According to r2SCAN+rVV10, a surface Hf atom (bonded to 6 O, and to Cl of the adsorbate; 1.5 Å below the adsorbate-free surface's top heavy atom; one of 2 alike) beside reacted SiCl2 (split into ClSi (on Hf and O) and Cl (on Hf)) on OH-terminated m-HfO2(-111) (terminal OH: 2.3 nm⁻², bridging OH: 2.3 nm⁻²) (surface coverage 0.76 nm⁻²) (remark: other products may be lower) has a shortest Hf–O bond of 2.10 angstrom, a longest Hf–O bond length of 2.23 angstrom and an interatomic distance of the Hf-Cl bond (substrate to adsorbate) of 2.48 angstrom.